BeHgZnS₃ (space group Imm2, #44) by r²SCAN -> density ρ 5.249 g/cm3, mean nearest-neighbour distance 2.278 Å, cell parameter a 3.738 Å, b-axis lattice constant 3.748 Å, lattice constant c 16.76 Å, avg. NN distance at the S site (4 neighbors) 2.344 Å
Zr₅TaC₂N₄ (space group P6̄m2, #187) by HSE06 -> calculated band gap 0.0 eV